Simulation summary

formula & case & functional & remark & atoms-in-molecules (AIM) charge on Hf in the ground state [e] & final-state Bader charge of Hf, including the core-hole charge [e] \\
\hline
monoclinic HfO₂(1̄11) fluorinated to 18.3 F atoms/nm² & surface Hf atom (bonded to 7 O and F; 5.5 Å below the adsorbate-free surface's top heavy atom) beside intact adsorbed HfI4, coverage = 0.76/nm2 & r2SCAN on r2SCAN+rVV10 geometries & the surface is metastable, as it has a lower form; at best metastable, as a reacted form is lower; a bond of the surface opens & 2.66 & 2.82 \\